Formula; Space group; Case; Method; Remark; Result
GeSi3O8; Cmmm; -1.5% uniaxial strain along [010]; PET-OMat-S (machine-learned potential); -; "energy relative to the unstrained cell 2.948 meV/atom; uniaxial stress, positive in tension -7.567 GPa"
KYMo2O6; P4/mmm; -; MACE-MPA-0 (machine-learned potential); -; "shear modulus (Hill average) 57.86 GPa; Young's modulus (Hill average) 154.3 GPa; elastic constant C11 213.0 GPa; elastic constant C12 109.1 GPa; elastic constant C13 115.0 GPa; elastic constant C33 306.6 GPa"
Sc2GeSiO7; Cm; -; MS2; doubtful: it includes the strain energy of another functional's geometry; formation energy -2.89 eV/atom
ordered AlP0.25As0.75; I-42m; -; MACE-MPA-0 (machine-learned potential); -; "elastic constant C44 51.85 GPa; Poisson's ratio (Hill average) 0.310; Vickers hardness (empirical estimate) 5.815 GPa; longitudinal speed of sound in a polycrystal 6.482 km/s; transverse speed of sound in a polycrystal 3.400 km/s; elastic Debye temperature 400.1 K"
WMo3Te8; Pmm2; +1.6% biaxial strain in the (010) plane, other dimensions held; DFT-LDA; -; hole mass (harmonic mean over directions) 1.268 m_e
HgGeO3; R32; -2% biaxial strain in the (0001) plane; DFT (PBEsol); -; strain normal to the (0001) plane 1.801 %
Mo4N3; I4/mmm; at 4 GPa; r2SCAN meta-GGA; -; volume 10.9 Å³/atom
Sr2LaRuO6; R-3; -; PBE0@PBE; -; net magnetic moment 0.30 μB/atom